## amorphous ternary oxide containing indium and zinc in a mole ratio of 1 to 2, H atom (of a hydroxyl; nearest O at 0.975 and 2.13 Å; its O has Zn at 1.99 Å (which has 4 O), Zn at 2.14 Å (5 O), In at 2.39 Å (6 O)) at interstitial H (charge -1; as a hydroxyl; nearest metals Zn at 2.4 Å, In at 2.5 Å, Zn at 2.6 Å, In at 2.7 Å and Zn at 2.7 Å)
r²SCAN results
remark: such values missed their lab check, which had only other elements; a learned potential made the glass; it may ionize in a larger cell; metals trap two of the electrons, and in HSE06 such forms are almost never as stable as charge +1
²H quadrupolar coupling constant (C_Q): 0.269 MHz
quadrupolar asymmetry: 0.04

## amorphous In-Zn oxide (In:Zn = 1:5), H atom (of a hydroxyl; nearest O at 1.006 and 1.64 Å; its O has Zn at 1.97 Å (which has 4 O), Zn at 2.13 Å (4 O), In at 2.30 Å (5 O)) at interstitial H (charge -1; as a hydroxyl; nearest metals Zn at 2.3 Å, Zn at 2.3 Å, Zn at 2.5 Å, Zn at 2.5 Å and In at 2.6 Å)
LAK on r²SCAN geometries results
remark: such values missed their lab check, which had only other elements; a learned potential made the glass; it may ionize in a larger cell; metals trap two of the electrons, and in HSE06 such forms are almost never as stable as charge +1
²H quadrupolar coupling constant (C_Q): 0.172 MHz
quadrupolar asymmetry: 0.06

## amorphous ternary oxide containing indium and zinc in a mole ratio of 5 to 1, H atom (neighbours In at 1.83 Å (which has 4 O), In at 2.20 Å (5 O); nearest O at 2.75 and 2.78 Å) at an O vacancy holding one H (charge +1; as H on metal; the missing O was bonded to 3 In; nearest metals In at 2.0 Å, In at 2.3 Å, In at 2.3 Å, Zn at 3.0 Å and In at 3.4 Å)
HSE06 on r²SCAN geometries results
remark: such values missed their lab check, which had only other elements; a learned potential made the glass
²H quadrupolar coupling constant (C_Q): 0.047 MHz
quadrupolar asymmetry: 0.46

## amorphous oxide with a metal composition of In:Ga:Zn = 1:4:1, H atom (of a hydroxyl; nearest O at 0.974 and 2.01 Å; its O has In at 2.11 Å (which has 5 O), In at 2.17 Å (5 O)) at interstitial H (charge -1; as a hydroxyl; nearest metals Ga at 2.5 Å, In at 2.7 Å, In at 2.8 Å, In at 3.2 Å and Ga at 3.2 Å)
HSE06 on r²SCAN geometries results
remark: such values missed their lab check, which had only other elements; a learned potential made the glass; metals trap two of the electrons, and in HSE06 such forms are almost never as stable as charge +1
²H quadrupolar coupling constant (C_Q): 0.270 MHz
quadrupolar asymmetry: 0.09

## amorphous In-Ga-Zn oxide (In:Ga:Zn = 2:3:1), H atom (neighbours Ga at 1.60 Å (which has 4 O), In at 2.20 Å (4 O); nearest O at 2.34 and 2.46 Å) at an O vacancy holding one H (charge -1; as H on metal; the missing O was bonded to 3 In and 1 Ga; nearest metals Ga at 2.0 Å, In at 2.3 Å, In at 2.3 Å, In at 2.4 Å and Ga at 2.8 Å)
LAK on r²SCAN geometries results
remark: such values missed their lab check, which had only other elements; a learned potential made the glass; it may ionize in a larger cell; metals trap two of the electrons, and in HSE06 such forms are almost never as stable as charge +1; includes a lasting rearrangement of the glass
²H quadrupolar coupling constant (C_Q): 0.063 MHz
quadrupolar asymmetry: 0.33

## amorphous ternary oxide containing indium and gallium in a mole ratio of 1 to 1, H atom (neighbours In at 1.73 Å (which has 4 O); nearest O at 2.33 and 2.72 Å) at an O vacancy with one H 2.5 Å away (charge -1; as H on metal; the missing O was bonded to 3 In; the metals nearest to the vacant site are In at 1.6 Å, In at 1.9 Å, In at 2.2 Å, Ga at 3.2 Å and In at 3.5 Å)
HSE06 on r²SCAN geometries results
remark: such values missed their lab check, which had only other elements; a learned potential made the glass; metals trap two of the electrons, and in HSE06 such forms are almost never as stable as charge +1
²H quadrupolar coupling constant (C_Q): 0.057 MHz
quadrupolar asymmetry: 0.18